Formula; Case; Functional; Remark; Result
zinc blende Al0.75Sc0.25N with Si on 18.8% of the cation sites and compensating vacancies on 6.25% of the cation sites; stress-free, one quasi-random Al24Sc12Si9N48 cell; r2SCAN+rVV10; -; "Al effective coordination number 3.9; mean interatomic distance from Al to its bonded neighbors 1.892 Å; Sc effective coordination number 3.9; mean interatomic distance from Sc to its bonded neighbors 2.078 Å; Si effective coordination number 3.8; mean interatomic distance from Si to its bonded neighbors 1.763 Å"
methylated amorphous SiO2 (a model of SiOCH), with 2.8 Si-CH3 and 1.4 OH per nm²; reaction RuCpEt(CO)2 → Ru(C5H5)Et(CO)* + CO (RuCpEt(CO)2 = dicarbonyl(cyclopentadienyl)(ethyl)ruthenium), 1.45 nm² cell; r2SCAN+rVV10; "one patch of a glass that a learned potential made; the slab may have a lower form"; length of the new Ru-O bond in the product 2.26 Å